{"compound": "gas-phase ligand-exchange reaction TiBr4 + SiH3N(CH3)2 → Ti(N(CH3)2)Br3 + SiH3Br", "method": "transition-state theory with Eckart tunneling on r²SCAN-D4//ωB97X-D3(BJ)", "remark": "not checked against measurements", "log10 k at 100 °C (high-pressure limit, k in cm³ molecule⁻¹ s⁻¹)": -23.0, "log10 k at 200 °C (high-pressure limit, k in cm³ molecule⁻¹ s⁻¹)": -21.4, "log10 k at 300 °C (high-pressure limit, k in cm³ molecule⁻¹ s⁻¹)": -20.3, "log10 k at 400 °C (high-pressure limit, k in cm³ molecule⁻¹ s⁻¹)": -19.6}
{"compound": "oxidative addition reaction Rh(Me-amd)(CO)(g) + NH3(g) → RhH(Me-amd)(NH2)(CO)(g)", "system": "Me-amd: N,N'-dimethylacetamidinate", "method": "transition-state theory with Eckart tunneling on PW6B95-D3(BJ)//ωB97X-D3(BJ)", "remark": "the same calculation in ωB97M-V missed its lab check on rates; may be far slower at low pressure; the pair may be trapped as a complex", "log10 k at 100 °C (high-pressure limit, k in cm³ molecule⁻¹ s⁻¹)": -16.0, "log10 k at 200 °C (high-pressure limit, k in cm³ molecule⁻¹ s⁻¹)": -15.6, "log10 k at 300 °C (high-pressure limit, k in cm³ molecule⁻¹ s⁻¹)": -15.2, "log10 k at 400 °C (high-pressure limit, k in cm³ molecule⁻¹ s⁻¹)": -15.0}
{"compound": "gas-phase abstraction from TiF4 by atomic hydrogen to form TiF3 and HF", "method": "transition-state theory with Eckart tunneling on ωB97M-V//ωB97X-D3(BJ)", "remark": "not checked against measurements", "log10 k at 100 °C (high-pressure limit, k in cm³ molecule⁻¹ s⁻¹)": -21.2, "log10 k at 200 °C (high-pressure limit, k in cm³ molecule⁻¹ s⁻¹)": -18.8, "log10 k at 300 °C (high-pressure limit, k in cm³ molecule⁻¹ s⁻¹)": -17.2, "log10 k at 400 °C (high-pressure limit, k in cm³ molecule⁻¹ s⁻¹)": -16.1}
{"compound": "WOF4 + SiH2Cl2 → WOClF3 + SiH2ClF (gas-phase ligand exchange)", "method": "transition-state theory with Eckart tunneling on ωB97M-V//ωB97X-D3(BJ)", "remark": "not checked against measurements; part of the path wasn't followed, so the barrier may be higher", "log10 k at 100 °C (high-pressure limit, k in cm³ molecule⁻¹ s⁻¹)": -21.6, "log10 k at 200 °C (high-pressure limit, k in cm³ molecule⁻¹ s⁻¹)": -20.1, "log10 k at 300 °C (high-pressure limit, k in cm³ molecule⁻¹ s⁻¹)": -19.1, "log10 k at 400 °C (high-pressure limit, k in cm³ molecule⁻¹ s⁻¹)": -18.4}
{"compound": "the gas-phase ligand exchange WF6 + SiH2I2 → WF5I + SiH2FI", "method": "transition-state theory with Eckart tunneling on ωB97M-V//ωB97X-D3(BJ)", "remark": "not checked against measurements", "log10 k at 100 °C (high-pressure limit, k in cm³ molecule⁻¹ s⁻¹)": -33.0, "log10 k at 200 °C (high-pressure limit, k in cm³ molecule⁻¹ s⁻¹)": -29.2, "log10 k at 300 °C (high-pressure limit, k in cm³ molecule⁻¹ s⁻¹)": -26.7, "log10 k at 400 °C (high-pressure limit, k in cm³ molecule⁻¹ s⁻¹)": -24.9}
{"compound": "addition channel of the gas-phase MoO2Br2 + CH3OH reaction leading to MoO(CH3O)(OH)Br2", "method": "transition-state theory with Eckart tunneling on r²SCAN-D4//ωB97X-D3(BJ)", "remark": "not checked against measurements; may be far slower at low pressure", "log10 k at 100 °C (high-pressure limit, k in cm³ molecule⁻¹ s⁻¹)": -21.1, "log10 k at 200 °C (high-pressure limit, k in cm³ molecule⁻¹ s⁻¹)": -19.8, "log10 k at 300 °C (high-pressure limit, k in cm³ molecule⁻¹ s⁻¹)": -18.9, "log10 k at 400 °C (high-pressure limit, k in cm³ molecule⁻¹ s⁻¹)": -18.2}
{"compound": "gas-phase conversion of Zn(C2H5)2 to Zn(C2H5)(SiH3) via silylation by SiH4 with release of C2H6", "method": "transition-state theory with Eckart tunneling on r²SCAN-D4//ωB97X-D3(BJ)", "remark": "not checked against measurements", "log10 k at 100 °C (high-pressure limit, k in cm³ molecule⁻¹ s⁻¹)": -31.8, "log10 k at 200 °C (high-pressure limit, k in cm³ molecule⁻¹ s⁻¹)": -27.9, "log10 k at 300 °C (high-pressure limit, k in cm³ molecule⁻¹ s⁻¹)": -25.3, "log10 k at 400 °C (high-pressure limit, k in cm³ molecule⁻¹ s⁻¹)": -23.4}
{"compound": "the gas-phase abstraction MoCl4 + H → MoCl3 + HCl", "method": "transition-state theory with Eckart tunneling on r²SCAN-D4//ωB97X-D3(BJ)", "remark": "not checked against measurements; overstated, as the saddle lies below the reactants", "log10 k at 100 °C (high-pressure limit, k in cm³ molecule⁻¹ s⁻¹)": -9.1, "log10 k at 200 °C (high-pressure limit, k in cm³ molecule⁻¹ s⁻¹)": -9.3, "log10 k at 300 °C (high-pressure limit, k in cm³ molecule⁻¹ s⁻¹)": -9.5, "log10 k at 400 °C (high-pressure limit, k in cm³ molecule⁻¹ s⁻¹)": -9.6}
{"compound": "protolytic elimination of H2 from SiH(CH3)3 + HCOOH to form Si(CH3)3(OCHO) in the gas phase", "method": "transition-state theory with Eckart tunneling on PW6B95-D3(BJ)//ωB97X-D3(BJ)", "remark": "the same calculation in ωB97M-V missed its lab check on rates", "log10 k at 100 °C (high-pressure limit, k in cm³ molecule⁻¹ s⁻¹)": -30.4, "log10 k at 200 °C (high-pressure limit, k in cm³ molecule⁻¹ s⁻¹)": -27.1, "log10 k at 300 °C (high-pressure limit, k in cm³ molecule⁻¹ s⁻¹)": -24.8, "log10 k at 400 °C (high-pressure limit, k in cm³ molecule⁻¹ s⁻¹)": -23.2}
{"compound": "addition channel of the gas-phase MoO2Br2 + H2 reaction leading to MoH(O)(OH)Br2", "method": "transition-state theory with Eckart tunneling on CCSD(T)//ωB97X-D3(BJ)", "remark": "not checked against measurements; may be far slower at low pressure; its basis overbinds saddles with such heavy atoms, so the barrier is probably too low", "log10 k at 100 °C (high-pressure limit, k in cm³ molecule⁻¹ s⁻¹)": -36.1, "log10 k at 200 °C (high-pressure limit, k in cm³ molecule⁻¹ s⁻¹)": -31.3, "log10 k at 300 °C (high-pressure limit, k in cm³ molecule⁻¹ s⁻¹)": -28.0, "log10 k at 400 °C (high-pressure limit, k in cm³ molecule⁻¹ s⁻¹)": -25.6}
{"compound": "the gas-phase abstraction MoH2Cp2 + OH → MoHCp2 + H2O", "method": "transition-state theory with Eckart tunneling on r²SCAN-D4//ωB97X-D3(BJ)", "remark": "not checked against measurements; overstated, as the saddle lies below the reactants", "log10 k at 100 °C (high-pressure limit, k in cm³ molecule⁻¹ s⁻¹)": -9.3, "log10 k at 200 °C (high-pressure limit, k in cm³ molecule⁻¹ s⁻¹)": -9.3, "log10 k at 300 °C (high-pressure limit, k in cm³ molecule⁻¹ s⁻¹)": -9.6, "log10 k at 400 °C (high-pressure limit, k in cm³ molecule⁻¹ s⁻¹)": -9.9}
{"compound": "the gas-phase abstraction WF6 + SiCl3 → WF5 + SiCl3F", "method": "transition-state theory with Eckart tunneling on r²SCAN-D4//ωB97X-D3(BJ)", "remark": "not checked against measurements; strong spin-orbit coupling is left out", "log10 k at 100 °C (high-pressure limit, k in cm³ molecule⁻¹ s⁻¹)": -13.9, "log10 k at 200 °C (high-pressure limit, k in cm³ molecule⁻¹ s⁻¹)": -14.0, "log10 k at 300 °C (high-pressure limit, k in cm³ molecule⁻¹ s⁻¹)": -14.0, "log10 k at 400 °C (high-pressure limit, k in cm³ molecule⁻¹ s⁻¹)": -14.0}